Simulation summary

We ran LDA on O-deficient, Sr-doped monoclinic ZrO2 (P21/c), 3.12% of cation sites holding Sr and 1.56% of O sites empty for charge neutrality (clamped to the polar phase's (001) plane at +3% biaxial strain, in its own lowest orientation, one quasi-random Zr31SrO63 cell) (remark: not checked against measurements) and found that its calculated energy band gap (counting any defect levels) is 3.64 eV.

When the step in which adsorbed CHCHCHCHCH and adsorbed O react to give adsorbed CHCHCHCHC and adsorbed OH on W(110) is calculated with optB88-vdW//rev-vdW-DF2 (remark: not checked against measurements), the ΔE_r (each adsorbed species calculated separately) is 0.64 eV.

We ran DLPNO-CCSD(T)/CBS//B3LYP-D4 plus ωB97M-V/SMD solvation on water attack on the SiN_x model cluster Si(NH2)2F-NHSiH3 in the aqueous phase with rupture of the Si–N bond (2 further explicit waters, in pure water, associative path) (remark: this method missed its lab check) and found that its ΔG of the reactant complex vs. separated reactants (25 °C) is 21.3 kJ mol⁻¹, its free energy of the Si–O bond-forming transition state TS1 relative to the isolated reactants at 25 °C is 47.5 kJ mol⁻¹, its ΔG(INT1, adduct) at 25 °C relative to separated reactants is 47.1 kJ mol⁻¹, its free energy of the second transition state (3 hydrogen transfers) with respect to the isolated reactants at 25 °C is 80.4 kJ mol⁻¹, its free energy of intermediate 2 (an adduct) with respect to the isolated reactants at 25 °C is -21.7 kJ mol⁻¹ and its relative free energy ΔG of the adduct INT3 at 25 °C with the separated reactants as reference is 39.1 kJ mol⁻¹.

When solid Hf(C13H21)(Me)3 (C13H21 has SMILES CC(C)(C)c1cc[c-](C(C)(C)C)c1) (molecular crystal, space group P21/c, 4 formula units per primitive cell) is calculated with r2SCAN-D4//rev-vdW-DF2 (remark: the same calculation in rev-vdW-DF2 missed its lab check on differences between like compounds), the E_sub (no ZPE or thermal corrections) is 84.2 kJ mol⁻¹, the subl. enthalpy (298 K, ΔE_static − 2RT approximation) is 79.3 kJ mol⁻¹ and the D4 vdW part of the vibrationless sublimation energy is 60.9 kJ mol⁻¹.

When the gas-phase oxidative addition Ir(EtCp) + SiH2Cl2 → Ir(SiH2Cl)(EtCp)Cl is calculated with r2SCAN-D4//ωB97X-D3(BJ) (remark: the same calculation in ωB97M-V missed its lab check on transition metals' reaction enthalpies; strong spin-orbit coupling is left out), the enthalpy of reaction at 298 K is -328.5 kJ mol⁻¹.

We ran harmonic transition-state theory on optB88-vdW//rev-vdW-DF2 on *RhO(CH2CHCH2) → *Rh(CH2CHCH2) + *O over Rh(211) (remark: the same calculation in rev-vdW-DF2 missed its lab check on barriers) and found that its lg(k_fwd/s⁻¹) at 200 °C is 9.2, its lg(k_fwd/s⁻¹) at 300 °C is 10.0, its lg(k_fwd/s⁻¹) at 400 °C is 10.5 and its log10 of the site-normalized backward rate constant in s⁻¹ at unit coverages, 300 °C is 7.7.

We ran r2SCAN+rVV10 on an O atom (bonded to Ru, and to Ni of the surface) of intact adsorbed RuO4 on bare NiSi(010), in the setting Pnma, whose b is the shortest axis (coverage 0.89 per nm²) (remark: the thin slab distorts; the surface is metastable, as it has a lower form; partly dissociated, with a bond stretched by over 18%; at best metastable, as a reacted form is lower) and found that its r(O-Ru) is 1.79 Å, its O(adsorbate)-Ni(surface) bond distance is 1.84 Å and its z coordinate relative to the highest non-hydrogen atom of the slab without adsorbate is 1.8 Å.

We ran LAK on BaPd [Cmcm] (r2SCAN structure, axes a < c < b) and found that its G/A (ballistic) across (001) is 0.0906 ×10¹⁵ S/m², its G/A (ballistic) across (100) is 0.0589 ×10¹⁵ S/m², its G/A (ballistic) across (010) is 0.0634 ×10¹⁵ S/m², its G/A (ballistic) across (110) is 0.0600 ×10¹⁵ S/m², its G/A (ballistic) across (101) is 0.0826 ×10¹⁵ S/m² and its G/A (ballistic) across (011) is 0.0912 ×10¹⁵ S/m².

We ran r2SCAN+rVV10 with PBEsol's Born charges and ε∞ on rutile TiO2 with 1 Al for Ti and 1 F for O in 8 formula units (lowest arrangement found, (110) film clamped to the lattice of RuO2, space group Cm, the ideal rutile cell's axes a ≤ b, single domain at 0 K and fixed strain) (remark: this method missed its lab check; seems to include a switch that may be irreversible; the cell is polar, so this may be a frozen ferroelectric's response; undoped rutile TiO2 comes out much too soft) and found that its large-signal out-of-plane permittivity over ±1 MV/cm is 151, its out-of-plane induced polarization at 1 MV/cm (stiffer sense) is 9.49 μC cm⁻² and its volumetric energy storage density (ESD) at 1 MV/cm across the film thickness in the stiffer bias polarity is 4.41 J/cm³.

We ran r2SCAN+rVV10 on the reaction Cl* + H* → HCl(g) (recombinative desorption) at an atom of a step's edge and a top atom bonded to it (C-Cl and Si-H) on otherwise H-covered 4H-SiC(0001) with bilayer steps (2.62 nm² cell) (remark: other bonds change too; the saddle covers only part of the step; the surface rearranged as it relaxed) and found that its transition-state interatomic distance of the Cl–H bond made in the reaction is 2.05 Å, its TS bond length of the Si–H bond that is cleaved is 1.58 Å, its TS bond length of the C–Cl bond that is cleaved is 3.14 Å and its lower bound on the imaginary frequency of the transition state is 224 cm^-1.

When the reaction Si-O + H2 → Si-H + H-O of one molecule with one Si-O bond in non-crystalline SiO2 (at one 1.63 Å bond picked as typical, with the attacked Si bonded to 4 O, and the leaving O to 2 Si at an angle of 128° to the bond) is calculated with transition-state theory on r2SCAN+rVV10 (remark: not checked against measurements; a learned potential made the glass; no tunnelling or back reaction), the log₁₀ A (pre-exponential factor A in s⁻¹, with zero-point correction, 900 °C) is 8.9.

When the reaction N-H* + Hf(OtBu)4 → N-Hf(OtBu)3* + tBuOH (Hf(OtBu)4 = tetrakis(tert-butoxo)hafnium) on β-Si3N4(0001) with 6.0 OH/nm² and 6.0 NH/nm² (1.50 nm² cell) is calculated with HSE06-D3(BJ)//r2SCAN+rVV10 (remark: not checked against measurements; the slab has a lower form), the reaction energy between isolated reactants and isolated products is -0.39 eV.